Simulation summary

1. bare Ir(111), O atom (bonded to N) of intact adsorbed Co(CO)3(NO), coverage 0.98 per nm²: r2SCAN ΔSCF on r2SCAN+rVV10 geometries (remark: its lab check passed, but had no case like this; at best metastable, as a reacted form is lower; a charge-transfer final state, so the main line may lie higher) EB(O 1s) (EF = 0, calibrated to one experimental line) 532.75 eV
2. pristine GaN (10-10) facet, O atom (bonded to N, and to Ga of the surface) of intact adsorbed N2O, coverage = 1.01/nm2: PBEsol ΔSCF on r2SCAN+rVV10 geometries (remark: its lab check passed, but had no case like this) BE(O 1s) relative to E_vac of the surface prior to adsorption (single-line experimental calibration) 536.57 eV
3. hydroxylated m-HfO2(-111) surface with terminal OH, bridging OH and H2O coverages of 2.3, 2.3 and 2.3 nm⁻², surface O atom (bonded to H and Hf, and to Sn of the adsorbate; 0.1 Å below the adsorbate-free surface's top heavy atom; one of 2 alike) beside the adsorbed product of the step O-H* + Sn(NMe2)4 → O-Sn(NMe2)3* + HNMe2, coverage = 0.76/nm2: HSE06 ΔSCF on r2SCAN+rVV10 geometries (remark: its lab check passed, but had no case like this; the product may have lower forms) BE(O 1s) relative to E_vac of the surface prior to adsorption (single-line experimental calibration) 536.35 eV, oxygen 1s core-electron binding energy shift (ΔCEBE) from the same level in the substrate 1.63 eV
4. amorphous SiO2 (OSiMe3: 2.1 nm⁻², OH: 2.1 nm⁻²), O atom (bonded to C and Si of the surface) of reacted atomic O (turned into CH3O (with CH3 from the slab, on Si)), coverage = 0.69/nm2: HSE06 ΔSCF on r2SCAN+rVV10 geometries (remark: its lab check passed, but had no case like this; one small patch, and a learned potential made the glass; the surface is metastable, as it has a lower form; other products may be lower) BE(O 1s) relative to E_vac of the surface prior to adsorption (single-line experimental calibration) 536.93 eV, oxygen 1s core-electron binding energy shift (ΔCEBE) from the same level in the substrate -0.62 eV